## β-Si₃N₄(0001) (NH₂: 6.0 nm⁻², NH: 6.0 nm⁻²), band of the wag of NH2 bonded to Hf (2 modes per cell) at the reacting site before the step N-H* + N-Hf(NH2)3* → (N)2Hf(NH2)2* + NH3 (earlier: HfCl4 binds at N-H and loses Cl as HCl, then NH3 replaces the grafted group's Cl with NH2, releasing HCl (three times)), 1.5 nm² surface cell
rev-vdW-DF2 results
remark: such values missed their lab check in r2SCAN+rVV10; less sure, as it couples to atoms that were held
intensity-weighted ⟨ν̃_harm⟩: 457 cm^-1

## bare Mo(110), band of the antisymmetric C-H stretch of CH3 bonded to three Mo (one mode per cell) at the reacting site after the step AlMe2(OiPr) → AlMe(OiPr)* + Me*, 1.1 nm² cell
rev-vdW-DF2 results
remark: such values missed their lab check in r2SCAN+rVV10; the product may have lower forms
harmonic vibrational wavenumber ν̃: 2673 cm^-1

## α-cristobalite SiO2(101) with 4.9 single silanols per nm², band of the O-H stretch of hydrogen-bonded OH bonded to Si (one mode per cell) at the reacting site after the step O-H* + HfCp2Cl2 → O-Hf(C5H5)2Cl* + HCl, 1.6 nm² cell
r2SCAN+rVV10 results
remark: such values missed their lab check in r2SCAN+rVV10; the product may have lower forms
harmonic vibrational wavenumber ν̃: 3558 cm^-1
vibrational wavenumber in the harmonic approximation with hydrogen exchanged for deuterium: 2592 cm^-1

## cubic Y2O3 (space group Ia-3), Al on Y's site next to Al on Y's site, charge 0, C1 symmetry, local vibrational mode: the 3rd highest of 3, mostly of atoms other than the defect's Al and Al
HSE06 at r2SCAN's lattice results
remark: its lab check passed, but had no case like this; the structure may be metastable in r2SCAN; may lie within the host's longitudinal optical band
ω_harm: 635 cm^-1

## InGaZnO₄ (amorphous, surface OH: 6.9 nm⁻²), band of the skeletal bend at OH bonded to Ga and In (mixed with the skeletal bend at C bonded to three C and N; In-O stretch of OH bonded to Ga and In; one mode per cell) at the reacting site before the step O-H* + O-SiH2(NHtBu)* → (O)2SiH2* + tBuNH2 (earlier: SiH2(NHtBu)2 binds at O-H and loses NHtBu as tBuNH2), 1.2 nm² surface cell
PBEsol results
remark: such values missed their lab check in r2SCAN+rVV10; one small patch, and a learned potential made the glass; less sure, as it couples to atoms that were held
harmonic vibrational wavenumber ν̃: 348 cm^-1

## 2H-WSe2 (space group P63/mmc), vacancy of Se next to interstitial H, 2H polytype, at the measured lattice, charge 0, Cs symmetry, local vibrational mode: the 2nd highest of 3, an asymmetric W-H-W stretch
RPBE results
ω_harm: 1164 cm^-1

## beta-gallium sesquioxide, nearest-neighbor Be(Ga)–Fe(Ga) pair, charge 0, at a 6-fold site of Ga and a 4-fold site of Ga, C1 symmetry, local vibrational mode: the 2nd highest of 2
r2SCAN results
remark: its lab check passed, but had no case like this; may lie within the host's longitudinal optical band
ω_harm: 831 cm^-1

## monoclinic hafnium(IV) oxide (space group P2₁/c, #14), nearest-neighbor C(O)–La(Hf) pair, charge +3, at a 3-fold site of O, C1 symmetry, local vibrational mode: the highest of 3, mainly a stretch of O-C
RPBE at r2SCAN's lattice results
remark: its lab check passed, but had no case like this
ω_harm: 1296 cm^-1

## bare Si₀.₂₅Ge₀.₇₅(001)-2×1, band of the wag of PH2 bonded to Si (one mode per cell) at the reacting site after the step PH3(g) → PH2* + H* (at the two atoms of one dimer (bare Si and bare Si)), 2.5 nm² surface cell
r2SCAN+rVV10 results
remark: the product may have lower forms
harmonic vibrational wavenumber ν̃: 635 cm^-1

## anatase TiO₂(001) with a terminal OH density of 4.7 nm⁻², band of the bend of OH bonded to Ti (mixed with the torsion of OH bonded to Ti; the highest in wavenumber of 4 such; 2 modes per cell), 1.3 nm² surface cell
PBEsol results
remark: such values missed their lab check in r2SCAN+rVV10; the real surface's full reconstruction is left out
intensity-weighted ⟨ν̃_harm⟩: 1059 cm^-1

## Si(001)-(2×1) slab with the remaining surface sites passivated by hydrogen, band of the antisymmetric deformation of GeH3 bonded to Si (mixed with the antisymmetric deformation of GeH3 bonded to Ge; 2 modes per cell) at the reacting site after the step Ge2H6(g) → GeH3* + GeH3* (at the two atoms of one dimer (bare Si and bare Ge)), 2.4 nm² surface cell
PBEsol results
remark: the product may have lower forms
intensity-weighted ⟨ν̃_harm⟩: 843 cm^-1

## zinc-blende gallium monophosphide, nearest-neighbor N(P)–Si(Ga) pair, charge -1, Cs symmetry, local vibrational mode: the 3rd highest of 8, in a phonon gap
HSE06 at r2SCAN's lattice results
remark: its lab check passed, but had no case like this
harmonic mode frequency ω (64-site supercell, Brillouin zone sampled at one point): 325 cm^-1